When Ta substituting for Nb in Nb2Cr3Si (space group P63/mmc) (25% Ta) is calculated with PBEsol, the electronic density of states near the Fermi level (within about 0.4 eV) is 0.590 states/eV per atom.
We ran PBEsol on Mg₂Al₂Se₃Te₂ (space group P3̄m1) and found that its theoretical largest energy gap near the Fermi level is 1.776 eV and its theoretical electronic gap between occupied and empty levels is 1.776 eV.
When a neutral Zn-on-Ga antisite (4-fold site) in Sr2ZnGa2 (space group C2/m) (30-atom cell) is calculated with HISS, the electronic density of states near the Fermi level (within about 0.4 eV) is 0.472 states/eV per atom.
We ran HSEsol on the (100) surface of Na2InGaSe4 (space group I-4) (13.4 Å film) and found that its VBM depth below vacuum is 6.1 eV.
We ran PBEsol on a neutral Nb vacancy (VNb) (site 3 of 7) in Nb₁₃W₃ (space group Amm2) (32-atom simulation cell, Nb-rich chemical potentials) and found that its energy of formation is 3.4 eV.
When an Al-for-Zn substitution (AlZn) (site 1 of 4) in BeZn₇Te₈ (space group Amm2) (on 1 of 14 sublattice sites) is calculated with r2SCAN, the substitutional energy is 1.6 eV.
We ran PBEsol on VCo₃Ni₄ (space group I4/mmm) and found that its magnetic moment is 0.6 μB/atom.
We ran LDA on the (010) facet of Sc₂MnFeCGe₂ (space group Cm) (t_film = 3.7 Å) and found that its magnetic moment is 0.4 μB/atom.
We ran HSE06 on the (100) surface of BaPtGa3 (space group I4mm) (13.4 Å film) and found that its electronic density of states near the Fermi level (within about 0.2 eV) is 0.484 states/eV per atom.
When TiNbW₄N₆ (space group Pmm2) is calculated with vdW-DF3-opt1, the electronic density of states near the Fermi level (within about 0.4 eV) is 0.408 states/eV per atom.
When Ti₂PdPt (space group C2/m) is calculated with r2SCAN, the calculated density is 10.67 g/cm³, the mean distance to the closest neighbouring atom is 2.708 Å, the unit-cell edge length a is 9.191 Å, the b lattice parameter is 5.549 Å, the length of lattice vector c is 6.661 Å and the β (conventional cell) is 133.3 °.
We ran sX-LDA on GaAl₆Sb₇ (space group R3m) and found that its theoretical largest energy gap near the Fermi level is 1.048 eV and its theoretical electronic gap between occupied and empty levels is 1.048 eV.
We ran TASK on a Mg-for-W substitution (MgW) in scheelite-type BaWO₄ (doped with 12.5% magnesium) and found that its total spin magnetic moment of the cell is 4 μB and its largest single-site spin moment (m_max) is 0.780 μB.
We ran r2SCAN on a neutral Sr vacancy in SrAgCrSe3 (space group P21/m) (24-atom cell) (remark: doubtful: the moment doesn't fit the electron count, so bands are partly filled on this k-mesh) and found that its total spin magnetic moment of the cell is 10.75 μB and its largest single-site spin moment (m_max) is 3.123 μB.
When a sheet of In2TeSe (space group P63mc) (1 layer) is calculated with rev-vdW-DF2 (remark: doubtful), the E_vac − E_CBM is 4.8 eV.
We ran r2SCAN on HfTi₂NbN₄ (space group Cmmm) and found that its unit-cell edge length a is 6.185 Å, its b lattice parameter is 8.719 Å and its length of lattice vector c is 3.091 Å.
When the (100) facet of LaPtGa₃ (space group I4mm) (t_film = 4.3 Å) is calculated with HISS, the workfunction is 4.2 eV.
When Sc₂CoIn (space group P4/mmm) is calculated with PBEsol (remark: without LO-TO splitting), the ω_max(Γ) is 269 cm-1.
When the (110) surface of CoAu5 (space group P4/mmm) (8.1 Å film) is calculated with r2SCAN, the magnetic moment is 0.4 μB/atom.
We ran r²SCAN+SOC on BaRh₂Ge₂ (space group I4/mmm) and found that its electronic density of states near the Fermi level (within about 0.4 eV) is 0.304 states/eV per atom.
We ran rMS-RPBEl on a neutral Zn vacancy (9-fold site) in Ni2Zn3Sn2 (space group P63/mmc) (42-atom cell, from the pure elements) (remark: doubtful: it includes the strain energy of another functional's geometry) and found that its energy of formation is 1.1 eV.
When MnCo₄Te₆ (space group R3̄) is calculated with r2SCAN (remark: not the ground state; doubtful), the C44 is 36.92 GPa, the highest phonon frequency at q = 0 for the cell used in the calculation is 225.3 cm-1, the Poisson's ratio (Hill) is 0.312, the longitudinal wave speed cL in a polycrystal is 3.913 km/s, the polycrystalline shear wave velocity is 2.046 km/s and the Debye temperature ΘD from the average sound velocity is 248.4 K.
When a neutral Bi vacancy (VBi) in BiSO (space group I4/mmm) (relative to the pure elements, supercell of 30 atoms) is calculated with PBEsol (remark: doubtful), the energy of formation is 3.4 eV.
We ran HISS on a neutral K-on-Cs antisite defect (KCs) in CsKCl₂F₂ (space group I4mm) (30-atom host supercell) and found that its theoretical largest energy gap near the Fermi level is 5.355 eV and its theoretical electronic gap between occupied and empty levels is 5.355 eV.